compound, symmetry, functional, average distance d_avg from Na to the 15 nearest atoms [Å]
Na3RbAg2Bi2, Pm, DFT-r2SCAN, 3.778